First-principles data

Crystal, Space group, Functional, Result
Cd1 F6 Fr2 Na1, Fm-3m, r²SCAN, Bader volume averaged over Fr sites 35.1 Å3; Bader volume averaged over Na sites 8.6 Å3; Bader volume averaged over Cd sites 12.7 Å3; Bader volume averaged over F sites 15.5 Å3
Sr5MgZn4, P4/mmm, r²SCAN, Bader volume averaged over Sr sites 22.8 Å3; Bader volume averaged over Mg sites 43.8 Å3; Bader volume averaged over Zn sites 37.3 Å3
F1 La1 O3 Se1, P-1, r²SCAN, Bader volume averaged over La sites 19.1 Å3; Bader volume averaged over Se sites 19.0 Å3; Bader volume averaged over O sites 17.8 Å3; Bader volume averaged over F sites 19.1 Å3
Cr2 Mo1 Ni9, P4/mmm, r²SCAN, Bader volume averaged over Mo sites 12.6 Å3; Bader volume averaged over Cr sites 9.9 Å3; Bader volume averaged over Ni sites 11.4 Å3
InCm2SbO7, Imma, r²SCAN, Bader volume averaged over In sites 11.9 Å3; average Bader volume of Cm 17.1 Å3; Bader volume averaged over Sb sites 9.1 Å3; Bader volume averaged over O sites 13.5 Å3
Cr1 S8 Ti3, R-3m, r2SCAN+rVV10, Bader volume averaged over Cr sites 9.2 Å3; Bader volume averaged over Ti sites 8.6 Å3; Bader volume averaged over S sites 24.7 Å3
W3O7F, Cmmm, r2SCAN+U, Bader volume averaged over W sites 9.6 Å3; Bader volume averaged over O sites 12.4 Å3; Bader volume averaged over F sites 13.1 Å3
Mg23 Sr6, Fm-3m, r²SCAN, Bader volume averaged over Sr sites 25.6 Å3; Bader volume averaged over Mg sites 28.5 Å3
Sc1 Zr5, Cmmm, r²SCAN, Bader volume averaged over Sc sites 13.7 Å3; Bader volume averaged over Zr sites 25.3 Å3
N4 Pt1 Sr8, R-3m, r2SCAN+rVV10, Bader volume averaged over Sr sites 26.6 Å3; Bader volume averaged over Pt sites 54.7 Å3; Bader volume averaged over N sites 22.0 Å3
La1 Na3 S6 Tb2, C2/m, r²SCAN, Bader volume averaged over Na sites 9.5 Å3; Bader volume averaged over La sites 20.7 Å3; Bader volume averaged over Tb sites 16.2 Å3; Bader volume averaged over S sites 33.9 Å3
B9 Ba3 In1 O18, P63/m, r²SCAN, Bader volume averaged over Ba sites 24.3 Å3; Bader volume averaged over In sites 11.4 Å3; Bader volume averaged over B sites 1.5 Å3; Bader volume averaged over O sites 15.0 Å3
Hf1 Ni1 Si2 Zr1, C2/m, r²SCAN, Bader volume averaged over Hf sites 15.0 Å3; Bader volume averaged over Zr sites 13.7 Å3; Bader volume averaged over Ni sites 14.2 Å3; Bader volume averaged over Si sites 17.8 Å3
Cu2 Ga1 Sr2, C2/c, r²SCAN, Bader volume averaged over Sr sites 21.4 Å3; Bader volume averaged over Cu sites 24.7 Å3; Bader volume averaged over Ga sites 28.5 Å3
Mg3 Ni5 O8, R-3m, r2SCAN+U, Bader volume averaged over Mg sites 4.4 Å3; Bader volume averaged over Ni sites 8.5 Å3; Bader volume averaged over O sites 11.5 Å3
Cu1 F6 Ni2, P42/mnm, r2SCAN+U, Bader volume averaged over Cu sites 8.8 Å3; Bader volume averaged over Ni sites 8.8 Å3; Bader volume averaged over F sites 12.3 Å3
Ac1 Eu1 Pd4, F-43m, r²SCAN, Bader volume averaged over Eu sites 18.9 Å3; Bader volume averaged over Ac sites 23.4 Å3; Bader volume averaged over Pd sites 20.0 Å3
F12 Hg3 Rb2 Zn1, R-3m, r²SCAN, Bader volume averaged over Rb sites 30.0 Å3; Bader volume averaged over Hg sites 17.0 Å3; Bader volume averaged over Zn sites 7.8 Å3; Bader volume averaged over F sites 16.2 Å3
O7 Pu2 Tl3, Cmmm, r2SCAN+rVV10, Bader volume averaged over Tl sites 25.7 Å3; Bader volume averaged over Pu sites 14.0 Å3; Bader volume averaged over O sites 13.7 Å3
Br5 In1 Zr1, C2/c, r2SCAN+rVV10, Bader volume averaged over In sites 31.5 Å3; Bader volume averaged over Zr sites 12.9 Å3; Bader volume averaged over Br sites 36.2 Å3
Co3 Fe1 V12, Pmmm, r²SCAN, Bader volume averaged over V sites 11.0 Å3; Bader volume averaged over Fe sites 16.0 Å3; Bader volume averaged over Co sites 16.1 Å3
Co1 Rh1 Sn2 Ta2, Pm, r²SCAN, Bader volume averaged over Ta sites 16.0 Å3; Bader volume averaged over Co sites 15.8 Å3; Bader volume averaged over Rh sites 21.0 Å3; Bader volume averaged over Sn sites 20.7 Å3
Au11 Cu1 Sr1, C2/m, r²SCAN, Bader volume averaged over Sr sites 17.8 Å3; Bader volume averaged over Cu sites 11.6 Å3; Bader volume averaged over Au sites 19.6 Å3
Mn2GaB2, Cmmm, r²SCAN, Bader volume averaged over Mn sites 9.9 Å3; Bader volume averaged over Ga sites 13.5 Å3; Bader volume averaged over B sites 8.3 Å3
O6 Pt1 Sb1 Sr2, C2/m, r²SCAN, Bader volume averaged over Sr sites 16.4 Å3; Bader volume averaged over Pt sites 18.3 Å3; Bader volume averaged over Sb sites 9.3 Å3; Bader volume averaged over O sites 13.4 Å3
Ca1 O4 Te1, P21/c, r²SCAN, Bader volume averaged over Ca sites 12.0 Å3; Bader volume averaged over Te sites 8.7 Å3; Bader volume averaged over O sites 14.1 Å3
LiTlCeSe3, P21/m, r2SCAN+rVV10, Bader volume averaged over Li sites 3.6 Å3; Bader volume averaged over Tl sites 31.2 Å3; Bader volume averaged over Ce sites 19.7 Å3; Bader volume averaged over Se sites 36.8 Å3
Ni2 Sn3 Y3, Cmcm, r²SCAN, Bader volume averaged over Y sites 16.8 Å3; Bader volume averaged over Ni sites 19.5 Å3; Bader volume averaged over Sn sites 29.1 Å3
Co1 S8 Ti4, C2/m, r²SCAN, Bader volume averaged over Co sites 10.5 Å3; Bader volume averaged over Ti sites 8.8 Å3; Bader volume averaged over S sites 23.0 Å3
As1 H2 Pu1 Ru1, Cmcm, r²SCAN, Bader volume averaged over Pu sites 18.5 Å3; Bader volume averaged over Ru sites 15.4 Å3; Bader volume averaged over As sites 18.7 Å3; Bader volume averaged over H sites 4.8 Å3
F6 Mg1 Zn2, P42/mnm, r²SCAN, Bader volume averaged over Mg sites 4.5 Å3; Bader volume averaged over Zn sites 8.6 Å3; Bader volume averaged over F sites 13.3 Å3
Sr6BiSb2P, P21/c, r2SCAN+rVV10, Bader volume averaged over Sr sites 23.9 Å3; Bader volume averaged over Bi sites 63.6 Å3; Bader volume averaged over Sb sites 68.2 Å3; Bader volume averaged over P sites 47.0 Å3